{"compound": "MgZr₃", "space_group": "I4/mmm", "method": "r2SCAN meta-GGA", "4d orbital population per Zr atom (occupied states)": 3.3, "band center ε_4d − EF of occupied Zr states [eV]": -1.21}